compound, space group, system, functional, remark, result
reaction Nb(Cp)* → Nb(cyclo[CCHCHCHCH])* + H* on Si-terminated NbSi2(10-12), -, -, harmonic transition-state theory on RPBE//rev-vdW-DF2, "the barrier may be too low, as DFT didn't follow the whole path", "log10 of the forward rate constant in s⁻¹ (200 °C) -4.8; log10 of the forward rate constant in s⁻¹ (300 °C) -1.8; log10 of the forward rate constant in s⁻¹ (400 °C) 0.3; log10 of the backward rate constant in s⁻¹ (300 °C, per site at unit coverages) 1.3"
ZrO2:La (6.25 cat%) in the monoclinic P21/c phase with compensating V_O on 1.56% of sites, -, "in-plane cell vectors of the polar phase's (001) plane scaled by +2% biaxial strain, own orientation of lowest energy, one special quasi-random Zr30La2O63 cell", r2SCAN+rVV10, not checked against measurements, shortest edge of the pseudocubic cell 5.182 Å; middle edge of the pseudocubic cell 5.188 Å; longest edge of the pseudocubic cell 5.406 Å
PbTa3S6, No. 193, cell and coordinates from the r²SCAN meta-GGA, r2SCAN with spin–orbit coupling, -, ballistic conductance per area (across the (0001) plane) 0.0484 ×10¹⁵ S/m²; ballistic conductance per area (across the (10-10) plane) 0.238 ×10¹⁵ S/m²; ballistic conductance per area (across the (11-20) plane) 0.240 ×10¹⁵ S/m²; ballistic conductance per area (across the (10-11) plane) 0.226 ×10¹⁵ S/m²
"near-interfacial V_O in an amorphous Al2O3/In3GaZn2O8 bilayer, both layers amorphous", -, "4-coordinated site (all In) in amorphous In3GaZn2O8, 6.7 Å away from interface 2", HSE06, one site in one model, "net spin moment (charge state 0) 0.00 μB; shortest distance across the vacancy, In-In (charge state 0) 2.85 Å"
a-MoO3 with 4.1 OH/nm² (Mo native oxide model), -, "reaction H2 → H* + H*, at a gas pressure of 10 Pa, in a 1.46 nm² simulation cell", transition-state theory on ωB97M-V//r2SCAN+rVV10, "r2SCAN+rVV10 missed its lab check on barriers; one patch of a glass that a learned potential made; the product can fall back, so it assumes a further step that takes 1 s; with estimated vibrations", "log10 of the net rate per site in s⁻¹, ignoring competing reactions (150 °C) -23.3; log10 of the net rate per site in s⁻¹, ignoring competing reactions (250 °C) -21.0; log10 of the net rate per site in s⁻¹, ignoring competing reactions (350 °C) -19.5; log10 of the net rate per site in s⁻¹, ignoring competing reactions (450 °C) -18.4"
atomic Cu adlayer on copper (111), -, lateral cell area: 0.9 nm², r2SCAN+rVV10//rev-vdW-DF2, not checked against measurements, "mean formation energy per adsorbate (1.1 per nm², against Cu(s)) 0.96 eV; mean formation energy per adsorbate (17.7 per nm², against Cu(s)) 0.00 eV; mean formation energy per adsorbate (21.1 per nm², against Cu(s)) 0.18 eV"
an isolated pair of neutral Mn and Te atoms, -, "lowest electronic state found, relative to the separate atoms", scalar-relativistic MP2, not checked against measurements, interaction energy (0.7 Å apart) 639.0 eV; interaction energy (0.8 Å apart) 397.8 eV; interaction energy (0.9 Å apart) 256.8 eV; interaction energy (1 Å apart) 167.3 eV; interaction energy (1.1 Å apart) 106.6 eV; interaction energy (1.2 Å apart) 69.94 eV
"amorphous multicomponent oxide with In, Ga and Zn cations in a mole ratio of 1:1:2", -, "O atom (neighbours Zn at 1.92 Å (which has 4 O), Zn at 1.97 Å (6 O), In at 2.12 Å (5 O), Ga at 2.17 Å (6 O); 2.95 Å from the defect) at an O vacancy (charge 0; the missing O was bonded to 1 In, 1 Ga and 2 Zn; nearest metals Zn at 1.8 Å, Ga at 2.1 Å, In at 2.5 Å, Zn at 2.6 Å and Zn at 2.9 Å)", LAK ΔSCF on r2SCAN geometries, not checked against measurements; a learned potential made the glass, core-level O 1s binding-energy shift (relative to its element's mean in the defect-free film) -0.43 eV
the gas-phase silylation SiH2Cl2 + Si2H6 → SiH3SiH2Cl + SiH3Cl, -, -, ωB97X-D3(BJ), -, Si-Cl distance (reacting bond in the first reactant) 2.04 Å; Si-Cl Mayer bond order (reacting bond in the first reactant) 1.18; Hirshfeld charge on the Si in the first reactant 0.35 e; Si-Si distance (reacting bond in the second reactant) 2.33 Å; Si-Si Mayer bond order (reacting bond in the second reactant) 0.95; Hirshfeld charge on the Si at the reaction site in the second reactant 0.2 e
clean Ru(0001), -, "C atom (bonded to H, 2 C and Ru, and to 2 Ru of the surface) of intact adsorbed (benzene)(1,3-cyclohexadiene)ruthenium, surface coverage 0.99 nm⁻²", r2SCAN ΔSCF on r2SCAN+rVV10 geometries, "its lab check passed, but had no case like this; partly dissociated, with a bond stretched by over 18%; at best metastable, as a reacted form is lower", "core-level C 1s binding energy (from the Fermi level, calibrated to one measured line) 284.65 eV"
the reactant complex of the gas-phase protolysis MoOCl4 + HN(CH3)2 → MoO(N(CH3)2)Cl3 + HCl, -, singlet, ωB97X-D3(BJ), -, H-Cl distance (bond that the reaction forms) 2.71 Å; H-Cl Mayer bond order (bond that the reaction forms) 0.00
CaAu5, No. 216, cell and coordinates from the r²SCAN meta-GGA, HSE06, -, ballistic conductance per area (across the (001) plane) 0.380 ×10¹⁵ S/m²; ballistic conductance per area (across the (110) plane) 0.383 ×10¹⁵ S/m²; ballistic conductance per area (across the (111) plane) 0.384 ×10¹⁵ S/m²
porous OSG (SiCOH) with CH3/Si = 2/3 (Si27C18O45H54 cell), -, "one NH3 molecule, at the saddle point for passage through one cell's bottleneck, whose centre lies 1.75 Å from the closest atom of the undistorted glass network, closest approach 2.25 Å between H and H", r2SCAN+rVV10, "the glass is a bond-switching model; one of the path's saddles is unconfirmed, so the barrier may be too low", Bader charge of the molecule 0.01 e; longest bond length in the molecule 1.020 Å; largest displacement of an atom of the glass 1.29 Å; strain energy of the glass 0.13 eV
CaMgSi2O6 (amorphous), -, "reaction Si-O + H2O → Si-OH + H-O of one molecule with one Si-O bond, at a representative 1.62 Å Si–O bond, with the attacked Si coordinated by 4 O, and the leaving O by 1 Si and 2 Ca at 94° and 108° to that bond", r2SCAN+rVV10, "barely checked against measurements; a learned potential made the glass; other bonds change too; probably about 0.2 eV too low, to judge by coupled cluster on molecules; the search is unsure in glasses with a metal; the highest of 2 saddles; a higher saddle may lie on the way", transition-state energy (relative to the free gas and the empty glass) 1.04 eV
cation-codoped polar orthorhombic Hf0.5Zr0.5O2 containing Ga (3.12% of cation sites) and Ta (3.12% of cation sites), -, "zero stress, one Hf15Zr15GaTaO64 special quasirandom structure (SQS)", r2SCAN+rVV10, -, mean static permittivity (at fixed strain) 23.4; static permittivity along the long axis a (at fixed strain) 20.2; static permittivity along b (at fixed strain) 25.4; static permittivity along the polar axis c (at fixed strain) 24.6
gas-phase dissociative ionization e⁻ + SnCl(NMe2)2 → Sn(NMe2)2⁺ + Cl + 2 e⁻, -, -, ωB97M-V//ωB97X-D3(BJ), not checked against measurements, thermochemical threshold energy at 0 K 9.38 eV
wurtzite gallium nitride, -, "defect pair of F at an interstitial site and a P-for-N substitution, charge-state-specific ground-state geometry", DD-r2SCAN, not checked against measurements, "lowest principal value of the elastic dipole (positive if it expands the crystal) (charge -1, Fermi level at the valence band top) 26.1 eV; middle principal value of the elastic dipole (positive if it expands the crystal) (charge -1, Fermi level at the valence band top) 28.1 eV; highest principal value of the elastic dipole (positive if it expands the crystal) (charge -1, Fermi level at the valence band top) 32.2 eV"
otherwise H-terminated Si(110), -, "reaction SiH2CH3* + H* → SiH2* + CH4(g) (elimination from an adsorbed fragment; the group's CH3 leaves with the other site's H) at two bonded surface atoms (Ge-SiH2CH3 and Ge-H), lateral cell size 1.25 nm²", HSE06-D3(BJ)//r2SCAN+rVV10 with a ωB97M-V cluster correction, not checked against measurements; the path's product lies well above the lowest, reverse barrier (from the adsorbed products) 0.89 eV
V_O near the interfaces of SiO2 on the two polar faces of 4H-SiC, -, "5.2 Å into the amorphous SiO2 from interface 1, the Si face, (0001), of 4H-SiC against SiO2, total charge 0, reaction: Si-Si + H2O → Si-OH + H-Si", HISS + transition-state theory with a kT/h prefactor, one path at one site in one model; not checked against measurements, log10 of the zero-point-corrected forward rate per second (at 125 °C) -1.6; log10 of the zero-point-corrected forward rate per second (at 400 °C) 4.6; log10 of the zero-point-corrected reverse rate per second (at 125 °C) -31.2; log10 of the zero-point-corrected reverse rate per second (at 400 °C) -12.9
amorphous InGaZnO4 (cooled at 270 K/ps), -, "Zn atom (bonded to 4 O; 3.07 Å from the defect) at interstitial H (charge +1; as a hydroxyl; nearest metals Zn at 2.3 Å, In at 2.5 Å, Zn at 2.8 Å, In at 2.9 Å and Zn at 3.1 Å)", r²SCAN, "not checked against measurements; a learned potential made the glass; without the cell's charged background, about 0.2 eV higher per unit of positive charge; with the core hole its sign may differ", initial-state Zn 1s binding-energy shift (relative to its element's mean in the defect-free film) 0.18 eV; initial-state Zn 1s binding-energy shift (relative to the same atom without the defect) 0.15 eV
gas-phase reaction TaF5 → TaF4 + F, -, -, a collision-limit estimate on ωB97M-V//PBE0-D3(BJ) with Lindemann falloff, not checked against measurements, "log10 of an upper bound on the rate constant in s⁻¹ (300 °C, in 100 Pa of N2) -34.5"
O2 molecule at an interstitial site in amorphous InGaZnO with an In:Ga:Zn ratio of 4:2:3, -, "E_F at the CBM, relative to O2 gas", HSE06, "a learned potential made the glass; not checked against measurements, and a related check on crystals missed; without dispersion", standard deviation over sites beside voids of the formation energy (charge -1) 0.49 eV; standard deviation over sites beside voids of the formation energy (charge -2) 0.73 eV; standard deviation over sites beside voids of the formation energy (charge 0) 0.39 eV
gas-phase reaction ScEt3 + NH3 → ScEt2(NH2) + C2H6, -, -, ωB97M-V//PBE0-D3(BJ), not checked against measurements; the reactants first form a complex; the barrier from the reactants' complex may be much higher, "activation enthalpy at 298 K (one step, from separated reactants) -40.8 kJ/mol; Gibbs energy of activation at 298 K and 1 bar (one step, from separated reactants) 5 kJ/mol; Gibbs energy of activation at 500 K and 1 bar (one step, from separated reactants) 36 kJ/mol; Gibbs energy of activation at 700 K and 1 bar (one step, from separated reactants) 67 kJ/mol"
product complex (PC) for the ligand exchange WCl6(g) + AlH(CH3)2(g) → WHCl5(g) + Al(CH3)2Cl(g), -, S = 0, ωB97X-D3(BJ), -, entropy at 298 K and 1 bar relative to the separated reactants -145.0 J/(mol K); Cl-Al distance (additional bond between the two reactants) 2.42 Å; Cl-Al Mayer bond order (additional bond between the two reactants) 0.45; total Hirshfeld charge on the first reactant's atoms 0.01 e